lanthanum aluminum antimonide La$_6$AlSb$_2$ (space group P-62m), (10-10) surface, thickness t = 14.7 Å
functional: HSE06
workfunction: 2.69 eV

ZrTi5C6 (space group C2/m), (010) surface, 9.3 Å film
functional: r2SCAN+SOC
workfunction: 3.83 eV

Mg-Hf-Zn compound Mg$_2$HfZn$_3$, (101) slab, parent-cubic {310} orientation, with a thickness of about 12 Å
functional: HSE06
workfunction: 3.98 eV

HfIn2, (010) film, about 14 Å thick, with Sn for the outermost In
functional: optB86b-vdW
remark: doubtful
workfunction: 4.06 eV

Hf3SiN (space group Cmcm), (110) surface, 6.4 Å film
functional: optB88-vdW
workfunction: 3.69 eV

titanium diselenide (space group P6$_3$/mmc), ultrathin sheet, layer number N = 1
functional: LDA
remark: doubtful
workfunction: 5.56 eV

strontium iron cobalt silicide SrFeCoSi$_2$ (space group I-4m2), (1 0 0) surface, thickness t = 11.9 Å
functional: PBEsol
workfunction: 3.86 eV

W-Rh-Ni compound WRhNi$_6$ (space group I4/mmm), (1 0 0) surface, thickness t = 3.6 Å
functional: HSE06
remark: doubtful
workfunction: 4.74 eV

Ni$_3$GeSi$_2$, (001) slab, ~8 Å thick ({101} of the parent tetragonal lattice)
functional: LDA
workfunction: 4.93 eV

samarium cobalt germanide SmCoGe, (100) slab, approximately 11 Å thick, with Sn on the outermost Ge sites
functional: PBEsol
remark: doubtful
workfunction: 4.28 eV

Ba-Cu-Bi compound BaCuBi (space group I4$_1$md), (1 0 0) surface, thickness t = 9.4 Å
functional: PBEsol
workfunction: 2.90 eV

Ta-Ru-Co compound TaRuCo$_2$ (space group I4/mmm), (1 0 0) surface, thickness t = 5.5 Å
functional: LDA
workfunction: 4.44 eV

Mn-Co compound Mn$_3$Co$_2$ (space group C2/m), (1 0 0) surface, thickness t = 8.2 Å
functional: r²SCAN
remark: doubtful
workfunction: 4.68 eV

LaPdNiSb2 (space group P4/nmm), (100) surface, 4.6 Å film
functional: HSE06
remark: doubtful
workfunction: 4.23 eV

epsilon-Ag3Sn (space group Pmmn), (100) surface, 7.2 Å film
functional: LDA
workfunction: 4.79 eV

Yb-Zn-Pb compound YbZnPb, (10-10) slab, ≈8-Å-thick layer
functional: PBEsol
workfunction: 4.26 eV

Sr5Ga2 (space group C2/c), (001) surface, 12.1 Å film
functional: r2SCAN+SOC
workfunction: 2.77 eV

Rh-Pt-Zn compound RhPt$_2$Zn (space group I4/mmm), (1 0 0) surface, thickness t = 3.8 Å
functional: PBEsol
workfunction: 5.34 eV

(1 0 0) Sc$_5$SeS$_5$ surface (space group C2/m), thickness t = 16.4 Å
functional: HSE06
workfunction: 3.28 eV

BaGa2Ge2 (space group I4/mmm), (100) surface, 17.8 Å film
functional: HSE06
workfunction: 3.71 eV

Nb-Pd compound NbPd$_8$ (space group I4/mmm), (1 0 0) surface, thickness t = 12.4 Å
functional: r²SCAN
workfunction: 4.71 eV

Hf-Fe-Sn compound HfFe$_6$Sn$_6$ (space group P6/mmm), (10-11) surface, thickness t = 12.2 Å
functional: PBEsol
remark: not the ground state
workfunction: 4.44 eV

(11-20) θ-tantalum nitride surface, thickness t = 7.3 Å
functional: PBEsol
workfunction: 4.47 eV
expt.: TaN (phase not stated): work function 4.3 eV (film, approximate, gate metal)

chromium cobalt telluride Cr$_3$CoTe$_8$ (space group C2/m), ultrathin sheet, 2 monolayers
functional: rVV10
workfunction: 5.11 eV

Ta-Nb-Mo compound TaNb$_2$Mo$_3$ (space group Amm2), (0 1 0) surface, thickness t = 9.6 Å
functional: HSEsol
workfunction: 3.75 eV

(11-20) hafnium lead carbide MAX phase surface, thickness t = 6.7 Å
functional: PBEsol
workfunction: 3.57 eV

YNiCuZn (space group R3m), (11-20) surface, 8.3 Å film
functional: HSE06
workfunction: 3.92 eV

TaMoS$_2$Se$_2$ (space group Pmc2$_1$), ultrathin sheet, 4 monolayers
functional: rVV10
remark: doubtful
workfunction: 5.84 eV

Cu-Zn-Al compound Cu$_6$Zn$_5$Al (space group Cmmm), (0 1 0) surface, thickness t = 6.3 Å
functional: HSE06
workfunction: 4.62 eV

ZrTiSiGe (space group Pm), (010) surface, 12.9 Å film
functional: vdW-DF3-opt2
workfunction: 3.99 eV

Sc3Zr (space group P4/mmm), (110) surface, 11.3 Å film
functional: LDA
workfunction: 3.23 eV

Ba-Rh-In compound BaRh$_2$In (space group R-3m), (10-10) surface, thickness t = 6.7 Å
functional: r2SCAN+SOC
workfunction: 3.22 eV